low-density amorphous InGaZnO₄ (4.75 g/cm³), O atom (bonded to 1 Ga and 2 Zn; 3.69 Å from the defect) at an O vacancy holding two H (charge +2; as one H on metal and a hydroxyl; the missing O was bonded to 1 In, 1 Ga and 1 Zn; nearest metals Ga at 1.8 Å, In at 2.1 Å, Zn at 2.6 Å, Ga at 3.1 Å and Zn at 3.8 Å); DFT (r2SCAN) (remark: such values missed their lab check; a learned potential made the glass); quadrupole coupling C_Q of ¹⁷O 4.61 MHz; field-gradient asymmetry η 0.56
α-cristobalite SiO2(101) with 4.9 single silanols per nm², etch step (*CH2)SiF2(CH3) + HF(g) + NH3(g) → *CH3 + NH3(g) + SiF3(CH3)(g) (HF breaking the last Si-C back bond, with NH3 as the proton's relay), 1.63 nm² cell; HSE06-D3(BJ)//r²SCAN+rVV10 (remark: not checked against measurements; a lower adsorbed state, with the proton already passed, may exist); co-adsorption energy of both molecules before reaction (negative if bound) -1.44 eV